Simulation summary

GGA-PBEsol run on CaNbBi2O8 (Cmmm, No. 65), (010) slab, 7.1 Å film finished: workfunction = 6.18 eV
HSEsol run on Cu8Al, slab cut parallel to the (100) plane, about 8 Å thick ({110} on the underlying cubic axes) finished: workfunction = 4.49 eV